Simulation summary

Formula  Symmetry  Theory  Result
Mn6CoRu5  Immm  r²SCAN  N_3d(EF) of Mn in states/(eV·Mn atom) 0.30; N_3d(EF) of Co in states/(eV·Co atom) 0.35; N_4d(EF) of Ru in states/(eV·Ru atom) 0.70
Sc-Zr-In compound Sc9Zr4In11  Cmmm  r²SCAN  N_3d(EF) of Sc in states/(eV·Sc atom) 0.64; N_4d(EF) of Zr in states/(eV·Zr atom) 0.80; N_5s(EF) of In in states/(eV·In atom) 0.012; N_5p(EF) of In in states/(eV·In atom) 0.16
Sc3TlC  Pm-3m  r²SCAN  N_3d(EF) of Sc in states/(eV·Sc atom) 0.088; N_6s(EF) of Tl in states/(eV·Tl atom) 0.00; N_6p(EF) of Tl in states/(eV·Tl atom) 0.008; N_2p(EF) of C in states/(eV·C atom) 0.002
LaNi4P3 (lanthanum nickel phosphide)  P4/mmm  r²SCAN  N_5d(EF) of La in states/(eV·La atom) 0.76; N_4f(EF) of La in states/(eV·La atom) 0.11; N_3d(EF) of Ni in states/(eV·Ni atom) 0.85; N_3p(EF) of P in states/(eV·P atom) 0.52